Calculated properties

Within r2SCAN, the (11-22) face of Ta5Si3N (P6_3/mcm, #193) (remark: on (11−22), O next to Ta, H to N) is found to have an energy of dissociatively adsorbed H2O with adjacent fragments, using the r²SCAN functional of -1.10 eV. Within r2SCAN, the (010) surface of MgHf2N3 (Pnma) (remark: on (010), O next to Hf, H to N) is found to have an energy of dissociatively adsorbed H2O with adjacent fragments, using the r²SCAN functional of -1.23 eV. The (010) surface of AgAuTe4 (P2/c) was studied in r2SCAN (remark: on (010), next to Te), where its energy of dissociatively adsorbed H2O with adjacent fragments, using the r²SCAN functional equals 1.42 eV. Within r2SCAN, the (001) surface of Ta4GeB (P4/nbm) (remark: on (001), next to Ta) is found to have an energy of dissociatively adsorbed H2O with adjacent fragments, using the r²SCAN functional of -2.54 eV. The (112) face of Rh4SrGe6 (I-42m, #121) was studied in r2SCAN (remark: on the SrGe side of (112), O next to Rh and Sr, H to Rh), where its energy of dissociatively adsorbed H2O with adjacent fragments, using the r²SCAN functional equals -1.39 eV. The (100) face of antiperovskite TlTi3N was studied in r2SCAN (remark: on the Ti2N side of (100), next to Ti), where its energy of dissociatively adsorbed H2O with adjacent fragments, using the r²SCAN functional equals -2.40 eV. Within r2SCAN, the (010) surface of HfTi2AlN (Cmcm) (remark: on (010), next to Hf and Ti) is found to have an energy of dissociatively adsorbed H2O with adjacent fragments, using the r²SCAN functional of -3.66 eV. The (010) face of AgCa (Cmcm, #63) was studied in r2SCAN (remark: on (010), O next to Ca, H to Ag and Ca), where its energy of dissociatively adsorbed H2O with adjacent fragments, using the r²SCAN functional equals -2.19 eV. The (001) face of Mn4N3 (I4/mmm, #139) was studied in r2SCAN (remark: on the MnN side of (001), O next to Mn, H to N), where its energy of dissociatively adsorbed H2O with adjacent fragments, using the r²SCAN functional equals -0.15 eV. The (11-20) surface of Ba3ScSb3 (R3c) was studied in r2SCAN (remark: on (11−20), O next to Ba, H to Ba, Sb and Sc), where its energy of dissociatively adsorbed H2O with adjacent fragments, using the r²SCAN functional equals -1.44 eV. The (101) surface of TbCoGe (Pnma) was studied in r2SCAN (remark: on (101), next to Co and Tb), where its energy of dissociatively adsorbed H2O with adjacent fragments, using the r²SCAN functional equals -2.36 eV. Within r2SCAN, the (110) face of ordered Hf0.5Zr0.5C (P4/mmm, #123) (remark: on (110), O next to Hf, H to C) is found to have an energy of dissociatively adsorbed H2O with adjacent fragments, using the r²SCAN functional of -1.17 eV. The (110) face of AgCu7 (Pmmm, #47) was studied in r2SCAN (remark: on (110), next to Ag and Cu), where its energy of dissociatively adsorbed H2O with adjacent fragments, using the r²SCAN functional equals -0.39 eV. The (110) face of ZnMn (Fd-3m, #227) was studied in r2SCAN (remark: on (110), O next to Mn, H to Mn and Zn), where its energy of dissociatively adsorbed H2O with adjacent fragments, using the r²SCAN functional equals -1.13 eV. The (110) surface of Rh3CuAl2 (P4/mmm) was studied in r2SCAN (remark: on (110), O next to Al and Rh, H to Rh), where its energy of dissociatively adsorbed H2O with adjacent fragments, using the r²SCAN functional equals -1.10 eV. Within r2SCAN, the (0001) surface of MgMn6Sn6 (P6/mmm) (remark: on (0001), O next to Mg and Mn, H to Mn) is found to have an energy of dissociatively adsorbed H2O with adjacent fragments, using the r²SCAN functional of -1.83 eV.